Calculated properties

Compound	Space group	Case	Method	Remark	Result
Al2 Ga1 In1 P4	P3m1, trigonal	+3% biaxial strain in the (0001) plane, other dimensions held	PET-OMat-S (machine-learned potential)	-	lowest zone-centre optic mode frequency (negative when imaginary) 57.39 cm-1
Lu4PO4Cl	C2/m	-	SevenNet-0 (machine-learned potential)	-	lowest zone-centre optic mode frequency (negative when imaginary) -50.27 cm-1
anti-CdCl2-type Cs2O	R-3m	+2.4% biaxial strain in the (0001) plane	r²SCAN+D3(BJ)	-	lowest zone-centre optic mode frequency (negative when imaginary) 54.25 cm-1; orientationally averaged electronic relative permittivity ε_r,∞ 3.983; direction-averaged n(0) 1.996
ZnSiO3	C2/m	+3% uniaxial strain along [010]	PET-MAD-S 1.6+D3(BJ) (machine-learned potential)	-	lowest zone-centre optic mode frequency (negative when imaginary) 98.90 cm-1
Al2 In1 O6 Sc1	P21/c, monoclinic	-0.5% biaxial strain in the (001) plane	DFT-PBE	-	lowest zone-centre optic mode frequency (negative when imaginary) -88.34 cm-1
Ni5 Sr1	P6/mmm, hexagonal	-	DFT-PBEsol	-	lowest zone-centre optic mode frequency (negative when imaginary) 98.55 cm-1
Cd1 Hg1 Se1 Te1	P3m1, trigonal	-0.5% uniaxial strain along [0001]	DFT-PBEsol	-	lowest zone-centre optic mode frequency (negative when imaginary) 25.14 cm-1
As1 B1 In1 P1	R3m, rhombohedral	-	MACE-MPA-0 (machine-learned potential)	-	lowest zone-centre optic mode frequency (negative when imaginary) 77.40 cm-1
sodium hexafluoroindate	Fm-3m, cubic	-	MACE-MPA-0+D3(BJ) (machine-learned potential)	-	lowest zone-centre optic mode frequency (negative when imaginary) -133.3 cm-1
AuCu2Pt	F-43m	-	EAM (force field)	-	lowest zone-centre optic mode frequency (negative when imaginary) 120.2 cm-1
GaN	P63/mmc	-	rev-vdW-DF2	doubtful	lowest zone-centre optic mode frequency (negative when imaginary) 12.60 cm-1
BTO	Amm2, orthorhombic	+1.5% uniaxial strain along [010]	PET-OMat-S (machine-learned potential)	-	lowest zone-centre optic mode frequency (negative when imaginary) 132.9 cm-1